DFT results

Formula, Space group, Method, Total magnetic moment per atom [μ_B/atom]
Tc2MoLa4LiO12, P-1, HSE06, 0.15